DFT results

## BaGe2Rh3 (P6/mmm, no. 191)
SOGGA results
energy of formation: -0.70 eV per atom

## MgBiSbF8 (Cm)
LAK results
remark: doubtful: it includes the strain energy of another functional's geometry
energy of formation: -3.01 eV per atom

## Be2Cd2SeTe3 (Fmm2, no. 42)
r²SCAN results
energy of formation: -0.52 eV per atom

## BaBi2Ca2 (P-3m1, no. 164)
HSE results
energy of formation: -1.08 eV per atom

## AlMoSiN (P63mc)
GGA-PBEsol results
energy of formation: -0.11 eV per atom

## BiNaSrZn (F-43m, no. 216)
vdW-DF2 results
energy of formation: -0.60 eV per atom

## AlSi2Zr6 (P-62m, no. 189)
PET-OMAD-S (machine-learned potential) results
energy of formation: -0.57 eV per atom

## N3VW2 (Cm, no. 8)
r²SCAN results
energy of formation: -0.63 eV per atom

## HgF2 (Pnma)
TM results
energy of formation: -1.58 eV per atom
experiment: HgF2 (Fm-3m): formation enthalpy = -422.58 kJ/mol (298 K)

## ReMn2Ga (Fm-3m)
OFR2 results
energy of formation: -0.03 eV per atom

## Al4N3P (Cm, no. 8)
DFT-LDA results
energy of formation: -1.14 eV per atom

## GaW3 (Pm-3n, no. 223)
HSE results
remark: doubtful: it includes the strain energy of another functional's geometry
energy of formation: 0.06 eV per atom

## AgInGa4TeS3Se4 (Cm)
r²SCAN results
energy of formation: -0.64 eV per atom

## AlHfRh2 (Fm-3m, no. 225)
OFR2 results
energy of formation: -1.01 eV per atom

## AuNi2Pb (Fm-3m, no. 225)
HSE results
remark: doubtful: it includes the strain energy of another functional's geometry
energy of formation: 0.08 eV per atom

## Al4Sn (I4/m)
GGA-PBEsol results
energy of formation: 0.10 eV per atom

## F6InMg (Fm-3m, no. 225)
PET-MAD-S 1.6 (machine-learned potential) results
energy of formation: -2.73 eV per atom

## Ti2NiAl9 (P-1)
optB86b-vdW results
remark: doubtful: it includes the strain energy of another functional's geometry
energy of formation: -0.24 eV per atom

## BrILi4O (I4mm, no. 107)
r²SCAN results
energy of formation: -1.78 eV per atom

## Fe2MoNSc (P4/mmm, no. 123)
r²SCAN results
energy of formation: -0.16 eV per atom

## Ag2CaCu2Si4Sr (C222, no. 21)
LAK results
remark: doubtful: it includes the strain energy of another functional's geometry
energy of formation: -0.18 eV per atom

## N2SiSr (I-42d, no. 122)
r²SCAN results
energy of formation: -1.33 eV per atom

## NOZr3 (R-3, no. 148)
SevenNet-l3i5 (machine-learned potential) results
energy of formation: -1.75 eV per atom

## AlIn4N5 (R3m, no. 160)
r²SCAN results
energy of formation: -0.31 eV per atom

## Li4N2Zn (R-3m, no. 166)
vdW-DF2 results
energy of formation: -0.60 eV per atom

## Li2ScGaTe4 (I-4)
SCAN+rVV10 results
energy of formation: -0.87 eV per atom

## AgGaSc (Imm2, no. 44)
SOGGA results
energy of formation: -0.50 eV per atom

## RbRhSe2 (R-3m, no. 166)
vdW-DF3-opt2 results
energy of formation: -0.72 eV per atom

## Al4BNSb4 (R3m, no. 160)
PBEsol+D3(BJ) results
remark: doubtful: it includes the strain energy of another functional's geometry
energy of formation: 0.18 eV per atom

## Pd2PtSc (P4/mmm, no. 123)
mBEEF results
energy of formation: -1.01 eV per atom

## NiPd4 (Immm, no. 71)
MACE-MPA-0 (machine-learned potential) results
energy of formation: 0.03 eV per atom

## Y2ZnAl (Amm2)
GGA-PBEsol results
energy of formation: -0.36 eV per atom